Simulation summary

Compound, Symmetry, Case, Method, Remark, Result
(111)-oriented AuCu3-type YIn3 surface, "Pm-3m, no. 221", 5.4 Å thick layer, LDA, -, WF 3.52 eV
SnSi5C6, "P3m1, no. 156", "neutral Si vacancy (V_Si) (site 1 of 5), 36-atom simulation cell", vdW-DF, "doubtful: the moment doesn't fit the electron count, so bands are partly filled on this k-mesh", net spin magnetisation per cell 1.502 Bohr magnetons; largest atomic spin magnetic moment 0.473 Bohr magnetons
Ba2SnO4 (barium orthostannate), -, "film, in (001) orientation,, approx. thickness 13 Å, Sr instead of the outermost Ba", PBEsol, -, E_vac − E_VBM 4.58 eV
BiSbSeTe2, R3m, "sheet, 2 layers", LDA, doubtful, E_vac − E_VBM 5.08 eV
Mg6Al2ScGaO12, Pm, -, RPBE, -, computed E_gap 3.34 eV
(110)-oriented CsCl-type nickel monoaluminide surface, -, 12.3 Å thick layer, LDA, doubtful: it includes the strain energy of another functional's geometry, surface energy γ 2.10 J/m2
TiSiO4 (titanium orthosilicate), "Cmmm, no. 65", -, PBEsol, -, reciprocal of the direction-averaged inverse hole effective mass 1.905 m₀
(0001)-oriented Pt3In2 surface, "P6_3/mmc, no. 194", 13.7 Å thick layer, PBEsol, -, WF 4.88 eV